Computed values

## HCOOH(ads) → HCO(ads) + OH(ads) on Ru(10-15)
r2SCAN+rVV10//rev-vdW-DF2 results
remark: the same calculation in rev-vdW-DF2 missed its lab check
activation energy (Ea) relative to the adsorbed reactant state: 0.48 eV
transition-state level on the energy profile, with the gas-phase reactant as zero: -1.12 eV

## Al(CH₃)₃* dissociation into Al(CH₃)₂* and CH₃* on Br-precovered Mo(110) (5.3 Br/nm²), 1.12 nm² cell
optB88-vdW//rev-vdW-DF2 results
remark: the same calculation in rev-vdW-DF2 missed its lab check on clean surfaces' barriers; the layer rearranges into a higher form than its reference, and a lower one may exist; an adsorbed state may be short-lived
activation energy (Ea) relative to the adsorbed reactant state: 0.24 eV